Computed values

Compound	System	Method	Remark	Decadic logarithm of the rate coefficient in s⁻¹ for reaction out of the adsorbed state at 250 °C
dried amorphous SiO2, with strained, exposed Si and 1.4 free OH per nm²	reaction O-H* + SiMe3(NMe2) → O-SiMe3* + HNMe2 (SiMe3(NMe2) = (dimethylamino)trimethylsilane), 1.45 nm² cell, gas at 10 Pa	transition-state theory on ωB97M-V//r2SCAN+rVV10	r2SCAN+rVV10 missed its lab check on sticking probabilities; one patch of a glass that a learned potential made; the slab has a lower form; with estimated vibrations	0.8